{"formula": "orthorhombic Ta3W2NiSi3", "sg": "Amm2", "xc": "r2SCAN meta-GGA", "E_form [eV/atom]": -0.51}
{"formula": "trigonal indium antimony telluride (In3SbTe2)", "sg": "P-3m1", "xc": "r²SCAN, from the optical spectrum", "ħω_p (Drude) [eV]": 5.63}
{"formula": "monoclinic CuSi2P3", "sg": "Cc", "xc": "HSE06 hybrid DFT", "theoretical VBM–CBM gap [eV]": 0.99}
{"formula": "monoclinic tantalum triselenide (TaSe3)", "sg": "P2_1/m", "xc": "r²SCAN+rVV10", "E_form [eV/atom]": -0.76}